Crystal  Symmetry  Case  Theory  Mean atomic volume [Å³ per atom]
magnesium thallium selenide (MgTl2Se4)  P-42m, no. 111  -  r2SCAN meta-GGA  30
Ag2AlInO4  P2/m  -  HSE06 hybrid DFT  13
Au-In compound Au8In  I4/mmm, no. 139  uniaxial [110] strain of -1.5%  DFT (PBEsol)  17
magnesium cadmium zinc sulfide (Mg2Cd2Zn3S7)  Cm, no. 8  -  MACE-MPA-0 (machine-learned potential)  23
C20H16Br4FeS8Se8  P-1, no. 2  -  r2SCAN+D3(BJ)  16
potassium silver chloride (KAgCl3)  R-3c, no. 167  -1.6% isotropic strain within the (0001) plane  DFT (PBEsol)  25
Zr-Ir-Cu compound Zr3Ir2Cu  Cmmm, no. 65  -  optB88-vdW  18
NbK3Se2Te2  Fmm2, no. 42  -  PET-OMat-S (machine-learned potential)  38
tin germanide (Sn3Ge2)  Cm, no. 8  -  revTPSS  23
As4Te3S3  Cm, no. 8  -  PET-OMAD-S+D3(BJ) (machine-learned potential)  22
V2Pt3Zn  P4/mmm  +1.6% biaxial strain in the (110) plane  r2SCAN meta-GGA  14
Ni2AgCu6Sn3  Imm2  -  SevenNet-0 (machine-learned potential)  15
calcium copper oxide (CaCu2O2)  I41/amd, no. 141  -  vdW-DF-C09  13
Al2Ti5C3 MAX phase  -  -  vdW-DF-C09  13
Co-Al compound Co5Al  P-62m, no. 189  external pressure of 2 GPa  PET-OMat-S (machine-learned potential)  11
Ca3Ag3AsP2  P-6  -  DFT-LDA  19